| Compound | Symmetry | System | Theory | Result |
|---|---|---|---|---|
| Nb3Ge2(100) | #127 | t_film = 3.4 Å | r2SCAN+D3(BJ) | vacuum work function 4.34 eV |
| Fe4NiAl5 | P4/mmm | (110) surface, 4.0 Å film | r2SCAN | magnetization M 1.02 μB/atom |